- ordered Ti<sub>0.5</sub>Hf<sub>0.5</sub>Fe<sub>2</sub> (No. 216): PBEsol (remark: doubtful) magnetic moment 0.9 μB/atom
- CoRh (No. 187): PBEsol magnetic moment 1.2 μB/atom
- cubic BiFeO<sub>3</sub>: TPSS magnetic moment 0.5 μB/atom [lab value: BiFeO3 (perovskite): saturation moment per atom = 0.01 μB (in a saturating field, 5 K, weak ferromagnetism of canted antiferromagnet, epitaxial film, SQUID magnetometry)]
- ReSeTe (No. 187): PBE+D3(BJ) magnetic moment 0.1 μB/atom
- Ta<sub>3</sub>Ni<sub>2</sub>Zn (No. 227): PBE magnetic moment 0.0 μB/atom
- PbSrRu2O6 (P4mm): LDA magnetic moment 0.3 μB/atom
- Cr<sub>2</sub>Cl<sub>5</sub> (No. 15): LDA magnetic moment 1.0 μB/atom
- RbMgFeF6 (Imma): r2SCAN magnetic moment 0.0 μB/atom